Computed values

r²SCAN+rVV10 predicts that a (20-1) slab of Hf₂TiS₆ (space group No. 12) (terminated by 3 S, with Hf₂Ti beneath) has a computed surface gap of 0.70 eV.